Calculated properties

Task: estimate the HSEsol result for a (100)-oriented Cd₃Hg₂S₃Se₂ surface in C2 (d_slab = 18.8 Å).
Answer: computed Eg 1.36 eV

Q: What does DFT (r2SCAN) give for lanthanum vanadite (LaVO₃) in R3̄c (remark: not the ground state)?
A: The cell parameter a is 5.564 angstrom and the unit cell dimension c is 13.40 angstrom.

Task: estimate the DFT (PBEsol) result for a (100)-oriented CuMnBiSe₃ surface in P2₁/m (d_slab = 15.1 Å) (remark: not the ground state).
Answer: largest local magnetic moment (spin contribution) 4.128 μ_B

Task: estimate the SevenNet-l3i5 (machine-learned potential) result for a (001)-oriented FeB-type hafnium monosilicide surface (d_slab = 10.4 Å).
Answer: specific surface energy 2.09 J/m^2

Task: estimate the DFT (PBEsol) result for rhodium replacing platinum in PtAgO₂ in C2/m (1 of 6 replaced).
Answer: computed highest occupied to lowest unoccupied eigenvalue gap 0.000 eV

Task: estimate the PET-OMat-S (machine-learned potential) result for a neutral vacant hafnium site in Hf₂GeAs₃ in P4̄m2 (relative to the pure elements, supercell of 24 atoms).
Answer: E_form 4.53 eV

Task: estimate the DFT (PBEsol) result for Ta₂W₉Mo in P3̄m1.
Answer: atomic volume 15.9 A^3/atom

Task: estimate the DFT (r2SCAN) result for a neutral Zr-on-Mo antisite in C15 ZrMo2 in Fd-3m (24-atom cell).
Answer: R at 589 nm 64.72 %, n(589 nm) 4.084, optical constant k at λ = 589 nm 4.523, n(193 nm) 1.179 and optical constant k at λ = 193 nm 2.947

Q: What does vdW-DF2 give for tungsten replacing calcium in cubic calcium fluoride (1 of 8 replaced)?
A: The total spin moment per cell is 4 μ_B and the largest local magnetic moment (spin contribution) is 3.026 μ_B.

Q: What does DFT (LDA) give for germanium replacing gallium (site 4 of 4) in Ga₄Al₂PSb₅ in P3m1 (1 of 12 replaced) (remark: doubtful)?
A: The total spin moment per cell is 0.000 μ_B and the largest local magnetic moment (spin contribution) is 0.000 μ_B.

Task: estimate the PET-OMAD-S (machine-learned potential) result for BaAgAl₂ in C2/m.
Answer: Hill shear modulus 27.10 GPa, VRH Young's modulus 66.83 GPa, VRH Poisson's ratio 0.233, longitudinal sound velocity vl (polycrystalline) 4.018 km/s, polycrystalline transverse sound velocity 2.371 km/s and Debye temperature from elastic constants 264.8 K

Q: What does DFT (r2SCAN) give for a (0001)-oriented PdAu₃ surface in P6₃/mmc (d_slab = 9.4 Å) (remark: doubtful)?
A: The D(E) averaged from about 0.2 eV below to about 0.2 eV above EF is 0.361 states/eV per atom.

Task: estimate the hybrid DFT (HSE06) result for a (101)-oriented ZrTa₅Nb₄ surface in P4/mmm (d_slab = 9.7 Å).
Answer: D(E) averaged from about 0.2 eV below to about 0.2 eV above EF 0.798 states/eV per atom

Task: estimate the hybrid DFT (HSE06) result for zirconium replacing yttrium (site 1 of 2) in Y₃C in Immm (1 of 27 replaced).
Answer: substitutional energy -0.10 eV

Q: What does DFT (r2SCAN) give for zirconium replacing lanthanum in Ba₂LaTaO₆ in R3̄ (1 of 4 replaced) (remark: doubtful)?
A: The total spin moment per cell is 0.333 μ_B and the largest local magnetic moment (spin contribution) is 0.062 μ_B.

Task: estimate the DFT (PBEsol) result for a (001)-oriented SrOsO₃ surface in C2/m (d_slab = 16.4 Å).
Answer: conduction band minimum below the vacuum level 4.11 eV

Task: estimate the DFT (PBEsol) result for a (010)-oriented Li₂BrI surface in Cm (d_slab = 6.5 Å).
Answer: computed Eg^dir 4.530 eV

Task: estimate the SCAN+rVV10 result for In2CdGa5Se6S2 in Cm (middle pair) (remark: doubtful: it includes the strain energy of another functional's geometry).
Answer: energy change ΔE on forming the pair from isolated defects 0.152 eV

Task: estimate the SOGGA11 result for selenium replacing sulfur (5-fold site) in MnSbS₂Cl in Pnma (1 of 16 replaced) (remark: not the ground state).
Answer: total spin moment per cell 40 μ_B and largest local magnetic moment (spin contribution) 4.430 μ_B

Q: What does PBEsol+D3 give for K₂TeBr₄ in I4/mmm?
A: The elastic modulus C44 is 5.16 GPa, the maximum phonon frequency at Γ (simulation cell) is 173.5 cm^-1, the VRH Poisson's ratio is 0.274, the longitudinal sound velocity vl (polycrystalline) is 2.520 km/s, the polycrystalline transverse sound velocity is 1.405 km/s and the Debye temperature from elastic constants is 143.2 K.

Task: estimate the rev-vdW-DF2 result for the (001) surface of La2PtPd2 in Immm (12.1 Å film) (remark: doubtful: it includes the strain energy of another functional's geometry).
Answer: specific surface energy 1.54 J/m^2

Q: What does DFT (r2SCAN) give for a neutral Ca vacancy (4-fold site) in Ca5Sn3H in Fmmm (36-atom cell, from the pure elements)?
A: The E_form is 2.70 eV.

Q: What does DFT (r2SCAN) give for HfLi₄Hg in C2/m?
A: The ΔEf is 0.08 eV atom⁻¹.

Task: estimate the DFT (r2SCAN) result for a neutral hydrogen interstitial in BaAg₁₀Zn₂ in P1̄ (relative to the pure elements, supercell of 26 atoms).
Answer: E_form 0.20 eV

Task: estimate the PBEsol+SOC result for a (110)-oriented Ta₂VFe surface in P4/mmm (d_slab = 6.5 Å).
Answer: magnetic moment 0.32 μB per atom

Task: estimate the r²SCAN+rVV10 result for aluminum replacing boron (site 1 of 6) in B₈N₃P₄As in Pmm2 (1 of 32 replaced).
Answer: substitutional energy 0.11 eV

Task: estimate the DFT (r2SCAN) result for magnesium replacing silver in AgHg₂BSe₄ in I4̄ (1 of 4 replaced) (remark: doubtful).
Answer: substitutional energy -1.80 eV

Q: What does hybrid DFT (HSE06) give for NbTi₂SiC₄ in P3m1 (remark: doubtful: it includes the strain energy of another functional's geometry)?
A: The ΔEf is -0.15 eV atom⁻¹.

Task: estimate the DFT (PBEsol) result for a neutral Zr vacancy in HfZr2Zn3 in P4/mmm (24-atom cell).
Answer: D(E) averaged from about 0.4 eV below to about 0.4 eV above EF 0.774 states/eV per atom

Q: What does PET-MAD-S 1.6+D3(BJ) (machine-learned potential) give for FrLuSe₂ in R3̄m?
A: The elastic modulus C44 is 17.31 GPa, the VRH Poisson's ratio is 0.249, the longitudinal sound velocity vl (polycrystalline) is 2.975 km/s, the polycrystalline transverse sound velocity is 1.720 km/s and the Debye temperature from elastic constants is 179.2 K.

Task: estimate the DFT (r2SCAN) result for a slab cut parallel to the (100) plane of Mn₄GaAl (film thickness ca. 8 Å, Miller indices {110} in the underlying tetragonal lattice, Si substitution at the outermost Al positions).
Answer: D(E) averaged from about 0.2 eV below to about 0.2 eV above EF 0.790 states/eV per atom, electron spin polarization in an energy window around EF -23.84 % and largest local magnetic moment (spin contribution) 3.377 μ_B

Task: estimate the PET-OMAD-S (machine-learned potential) result for Sb substituting for Ta in Ba3LaTa2O9 in P-3m1 (1 in 6).
Answer: substitutional energy 2.29 eV